According to PET-OMAD-S (machine-learned potential), ordered LiI₀.₂₅Cl₀.₇₅ in Pm3̄m, no. 221 (remark: doubtful: the cell and its end members may not have kept one structure) has an energy of mixing from LiCl and LiI in the Fm-3m structure of 68.80 meV/atom.